First-principles data

crystal	method	remark	GBE (grain boundary energy) [J m⁻²]
Σ51 (551)[1-10] symmetric tilt grain boundary in fluorite NiSi2	PBEsol	not checked against measurements	0.731